DFT results

FePt₅ (101̄0) (space group P6̄2m, hexagonal), thickness t = 4.1 Å / LDA / near-Fermi-level density of states (DOS, window half-width ≈ 0.2 eV) 1.643 states/eV per atom / largest single-site spin moment (m_max) 3.094 Bohr magnetons
W5Mo (space group C2/m), (110) surface, 12.0 Å film / HSE06 / near-Fermi-level density of states (DOS, window half-width ≈ 0.2 eV) 0.520 states/eV per atom
Sr₂CuO₂ClBr (100) (space group I4mm, tetragonal), thickness t = 3.9 Å / HSE06 / near-Fermi-level density of states (DOS, window half-width ≈ 0.2 eV) 0.125 states/eV per atom
Cr₂AlC (chromium aluminum carbide) (space group R3̄m, rhombohedral), (112̄0) slab, thickness t = 8.4 Å / HSE12s / near-Fermi-level density of states (DOS, window half-width ≈ 0.2 eV) 0.242 states/eV per atom / spin polarisation near the Fermi level 22.91 % / largest single-site spin moment (m_max) 3.060 Bohr magnetons
Hf2Ti2N3 (space group C2/m), (001) surface, 15.2 Å film / r2SCAN / near-Fermi-level density of states (DOS, window half-width ≈ 0.2 eV) 0.507 states/eV per atom
BaRu₂As₂, film with its surfaces parallel to the (101) planes, thickness ≈ 8 Å, indices referred to the ordered cell / WC / near-Fermi-level density of states (DOS, window half-width ≈ 0.2 eV) 0.950 states/eV per atom
MgHf₂Ir₃ (101) (space group P4/mmm, tetragonal), thickness t = 6.0 Å / HSE06 / near-Fermi-level density of states (DOS, window half-width ≈ 0.2 eV) 0.478 states/eV per atom
ZrMo2B4 (space group Immm) / r2SCAN / near-Fermi-level density of states (DOS, window half-width ≈ 0.2 eV) 0.344 states/eV per atom